Simulation summary

## La6Sn2C (space group Fm-3m)
r²SCAN results
incompressibility: 43 GPa

## Ni7GeAs2 (space group I4/mmm)
r²SCAN results
incompressibility: 184 GPa

## CrAu7 (space group Fm-3m)
r²SCAN results
incompressibility: 146 GPa

## Tb3O2(SeO3)2Cl (space group Pnma)
r²SCAN results
incompressibility: 78 GPa

## LaPt3Ga2 (space group P6/mmm)
r²SCAN results
incompressibility: 160 GPa

## Pt2Ga3 (space group P-3m1)
r²SCAN results
incompressibility: 152 GPa

## CaSc2O4 (space group Fd-3m)
r²SCAN results
incompressibility: 145 GPa

## MgIn2GeN4 (space group I-42m)
r²SCAN results
incompressibility: 149 GPa

## BaAg4F12 (space group Im-3m)
r²SCAN results
incompressibility: 79 GPa

## La2Ag4ZnAl3 (space group P-4m2)
r²SCAN results
incompressibility: 80 GPa

## Mn3GeC (space group I4/mcm)
r²SCAN results
incompressibility: 143 GPa

## Ca2Sc3Sb4 (space group P2_1/c)
r2SCAN+rVV10 results
incompressibility: 61 GPa

## NiTi2O2(PO4)2 (space group P2_1/c)
r2SCAN+U results
incompressibility: 117 GPa

## Cd(NO3)2·4H2O (space group Fdd2)
r2SCAN+rVV10 results
incompressibility: 28 GPa

## NbVPd2 (space group P4/mmm)
r²SCAN results
incompressibility: 178 GPa

## Dy2TiO5 (space group Pnma)
r²SCAN results
incompressibility: 152 GPa